O vacancy near the interface of SiO$_{2}$ on both polar faces of 4H-SiC, 5.2 Å into the amorphous SiO2 from interface 1, the Si face, (0001), of 4H-SiC against SiO2, total charge 0, reaction: Si-Si + NH3 → Si-NH2 + H-Si by HSE06 + transition-state theory with a kT/h prefactor (remark: one path at one site in one model; an end point may not be fully relaxed; not checked against measurements) => log10 of the zero-point-corrected reverse rate per second (at 125 °C) -16.8, log10 of the zero-point-corrected reverse rate per second (at 400 °C) -4.4
Pt in Fm$\bar{3}$m, No. 225, P interstitial (P$_{i}$), most favorable position, P 6-fold coordinated by Pt, with respect to P in gaseous P2 by DFT-r2SCAN (remark: not checked against measurements; run without spin, though r2SCAN would give the crystal moments) => solution energy (without zero-point energy) -0.46 eV, solution energy (with zero-point energy) -0.40 eV
gaseous WO2(OH), name: hydroxodioxotungsten by binary-encounter-Bethe (BEB) theory on G0W0 levels//ωB97X-D3(BJ) (remark: not checked against measurements) => total electron-impact ionization cross section at 10 eV 0.0223 Å², total electron-impact ionization cross section at 12 eV 0.190 Å², total electron-impact ionization cross section at 15 eV 1.06 Å², total electron-impact ionization cross section at 20 eV 3.12 Å², total electron-impact ionization cross section at 30 eV 6.01 Å², total electron-impact ionization cross section at 50 eV 8.66 Å²
As3≡Ga• dangling bond near the HfO$_{2}$/GaAs(110) interface, 1.0 Å into the GaAs from interface 2, the lower (110) face of GaAs against HfO2, total charge 0, reaction: Ga• + H2O → Ga-OH + H by HSE06 + transition-state theory with a kT/h prefactor (remark: one path at one site in one model; the dangling bond's spin starts on another atom; the released atom ends up bonded, not free; the reactants have a lower arrangement; not checked against measurements) => log10 of the zero-point-corrected forward rate per second (at 125 °C) 8.9, log10 of the zero-point-corrected forward rate per second (at 400 °C) 10.8
m-HfO$_{2}$(001)/a-SiO$_{2}$ heterostructure, O atom (bonded to 4 Hf at 2.09 to 2.26 Å; 2.1 Å from the defect's centre; 5.2 Å into the monoclinic HfO2 from the interface) at interstitial H (charge -1; 4.5 Å into the monoclinic HfO2 from the interface) in a stack by PBEsol ΔSCF on HSE06 geometries (remark: atoms' shifts narrowly missed their lab check; one small model of the interface) => core-level O 1s binding-energy shift (relative to the mean line inside the monoclinic HfO2 without the defect) -0.24 eV, initial-state part of the O 1s shift (relative to the mean line inside the monoclinic HfO2 without the defect) -0.22 eV, final-state (screening) part of the O 1s shift (relative to the mean line inside the monoclinic HfO2 without the defect) -0.02 eV
4H-SiC, B replacing C adjacent to Cl replacing C (B$_{C}$–Cl$_{C}$), 4H polytype, charge -2, on the C site with 4 Si at 1.88 to 1.90 Å and the C site with 4 Si at 1.89 Å, atom: Cl with 4 Si at 2.17 to 2.62 Å, part of the defect by DFT-r2SCAN => Bader charge of Cl (ground state) -0.89 e
diffusion of the pair of substitutional S and a vacancy on Al sites along the coincidence interface of Al3Sc(111) with O-terminated α-quartz SiO2(0001), matched at 3:4 surface cells, rotated by 30°, SiO2 strained by 1.7% and 1.7% by DFT-PBEsol (remark: the same calculation in r2SCAN missed its lab check; an idealized interface; a lower structure may exist) => segregation energy from the same defect in bulk Al3Sc (negative if bound) -3.81 eV
*(CH$_{3}$)$_{3}$CNH$_{2}$ → *CH$_{3}$C(CH$_{2}$)(CH$_{3}$)NH$_{2}$ + *H on Mo(110) predosed with bromine to 5.3 atoms nm⁻², 1.12 nm² of surface per periodic cell by harmonic transition-state theory on rev-vdW-DF2 (remark: this method missed its lab check on clean surfaces' barriers; the layer rearranges into a higher form than its reference, and a lower one may exist; may be too fast, as any rise to the separated fragments isn't counted) => log10 of the forward rate constant in s⁻¹ (200 °C) 5.6, log10 of the forward rate constant in s⁻¹ (300 °C) 6.8, log10 of the forward rate constant in s⁻¹ (400 °C) 7.7
Al-for-Si substitution at the bilayer-graphene/Pnma NiSi(010) coincidence interface, one solute in every 1.13 nm², 4:21 surface cells coincident, 12.6° twist, graphene lattice strained by 2.4% and 1% by r²SCAN+rVV10 (remark: not checked against measurements; an idealized interface, with no sites tried inside the graphene) => segregation energy from a substitutional site in bulk NiSi (negative if bound) (most stable site) -0.36 eV
bare α-Al2O3(1-102), etch step CH2F2(g) → CH2F (on 1 Al and 1 O) + F (on 1 Al) (CH2F2 breaking its C-F bond), 1.22 nm² cell by HSE06-D3(BJ)//r²SCAN+rVV10 => computed gap of the thin slab with its surface states (before the step) 5.74 eV, highest occupied level of the slab (before the step, relative to vacuum) -7.38 eV, lowest unoccupied level of the slab (before the step, relative to vacuum) -1.64 eV, computed gap of the thin slab with its surface states (at the transition state) 4.22 eV, computed gap of the thin slab with its surface states (with the products adsorbed) 5.72 eV
Ga on In's site beside a vacancy of Se in free-standing monolayer InSe by rev-vdW-DF2 (remark: not checked against measurements) => formation energy when neutral (from solid Ga, solid In and solid Se) 2.12 eV
Cl adatom on a freestanding 2H-WTe$_{2}$ monolayer by DFT-HSE06 (remark: such sites, shapes and spins missed their lab check) => net spin moment (charge +1) 0.0 μB, distance from the Cl atom to its nearest neighbour, Te (charge +1) 2.38 Å, height of the Cl atom above the sheet's outer atomic plane (charge +1) 1.95 Å, Bader charge of the Cl atom (charge +1) -0.49 e, net spin moment (charge 0) 1 μB, distance from the Cl atom to its nearest neighbour, Te (charge 0) 2.67 Å
single Mg adatom at a triangular-microfacet step edge (B step) on the (111) face of Ir by RPBE (remark: the same calculation in r2SCAN+rVV10 missed its lab check on metal adatoms) => adsorption energy at the step's foot, from the free atom (negative if bound) -2.866 eV
Bi$_{3}$SbTe$_{6}$ in R$\bar{3}$m, No. 166, O interstitial (O$_{i}$), alloy with ordered site occupancies by DFT-HSE06 => distance from the O atom to its nearest neighbour, Sb (charge 0) 2.00 Å, distance from the O atom to its nearest neighbour, Sb (charge -2) 2.06 Å
MoBr$_{3}$(ads) on hex. MoSi$_{2}$(10$\bar{1}$1) (Si-term.) by rev-vdW-DF2 (remark: the surface itself rearranges; some starts fell apart, so it may be short-lived) => zero-point energy change on adsorption 0.03 eV, net Bader charge on the adsorbate -0.97 e, work function change on adsorption (one adsorbate per 1.07 nm²) 0.40 eV, highest harmonic wavenumber of the adsorbate 268 cm-1
Br-covered Al(100) at a coverage of 12.6 Br atoms/nm², starting from the clean surface, simulation cell with a 1.27 nm² cross-section parallel to the surface by r²SCAN+rVV10 (remark: a rebuilt layer, which a real surface needn't reach; this method missed its lab check on level shifts) => work function 5.47 eV, change in work function from the unmodified surface 1.05 eV
stepped Si(001)-(2×1) with rebonded SB steps, H-terminated except at the reaction site, reaction GeCl4(g) → GeCl3* + Cl* (dissociative adsorption) at the two atoms of the upper terrace's last dimer (bare Si and bare Si), cell cross-section 4.73 nm² parallel to the surface by HSE06-D3(BJ)//r²SCAN+rVV10 with a ωB97M-V cluster correction (remark: r2SCAN+rVV10 missed its lab check on barriers) => activation barrier (from the adsorbed state) 0.24 eV, transition-state energy (relative to the separated reactants) -0.23 eV, reverse barrier 3.15 eV, overall barrier (largest rise from any state to a later one) 0.24 eV
reaction cyclo[CH(SiCl$_{2}$)CHCHCHCH]* → (Cp)* + SiCl$_{2}$* on Si-terminated Mo$_{5}$Si$_{3}$(110) by harmonic transition-state theory on r²SCAN+rVV10//rev-vdW-DF2 (remark: the same calculation in rev-vdW-DF2 missed its lab check on barriers) => log10 of the forward rate constant in s⁻¹ (200 °C) 2.9, log10 of the forward rate constant in s⁻¹ (300 °C) 4.8, log10 of the forward rate constant in s⁻¹ (400 °C) 6.1, log10 of the backward rate constant in s⁻¹ (300 °C, per site at unit coverages) 6.9
CHOH on PF$_{3}$/Rh(111) at a precoverage of 3.0 PF$_{3}$/nm², 1.01 nm² of surface per periodic cell by r²SCAN+rVV10//rev-vdW-DF2 (remark: the same calculation in rev-vdW-DF2 missed its lab check on clean surfaces; an adsorbed state may be short-lived; the slab's lower magnetic state isn't used) => formation energy (against CH4(g), H2O(g) and H2(g)) 1.20 eV, change in adsorption energy from the clean surface (positive if weaker) -0.08 eV
pristine Ru(0001), C atom (bonded to H, 2 C and Hf; C-C 1.43 to 1.46 Å, C-Hf 2.38 Å) of intact adsorbed Hf(MeCp)2Me(OMe), adsorption density 0.63 nm⁻² by r²SCAN ΔSCF on r²SCAN+rVV10 geometries (remark: its lab check passed, but had no case like this; partly dissociated, with a bond stretched by over 18%; at best metastable, as a reacted form is lower) => core-level C 1s binding energy (from the Fermi level, calibrated to one measured line) 283.96 eV
gaseous Ir(N(CH3)2)Cl2 by ωB97M-V//ωB97X-D3(BJ) => ground-state spin multiplicity 1
P21/c Hf$_{0.5}$Zr$_{0.5}$O$_{2}$ co-doped with 12.5% Y on the cation sublattice and 6.25% F on the anion sublattice, zero pressure, one Hf$_{14}$Zr$_{14}$Y$_{4}$O$_{60}$F$_{4}$ SQS by r²SCAN+rVV10 (remark: not checked against measurements) => shortest edge of the pseudocubic cell 5.172 Å, middle edge of the pseudocubic cell 5.225 Å, longest edge of the pseudocubic cell 5.326 Å
Zn on Al's site near the interface of amorphous Al2O3 on amorphous InGaZnO4, 0.4 Å into the amorphous Al2O3 from interface 2, at a site bonded to 4 O by DFT-HSE06 (remark: one site in one model; involves a charge at which the stack's own anions bond to each other; not converged with the cell's size; this method missed its lab check) => effective correlation energy U (charge 0) -0.13 eV
C_O-H complex near the a-HfO$_{2}$/a-InGa$_{3}$Zn$_{2}$O$_{8}$ interface, z = 1.9 Å into amorphous InGa$_{3}$Zn$_{2}$O$_{8}$, with z = 0 at interface 1 by HISS (remark: one site in one model; a metastable level in HSE06; the passivant doesn't stay bonded at the defect; includes a wider rearrangement of the stack; a lower state of another sort isn't counted; its depth differs with its charge; the same calculation in HSE06 missed its lab check) => transition level above valence band of amorphous InGa3Zn2O8 (+4/+3) 2.50 eV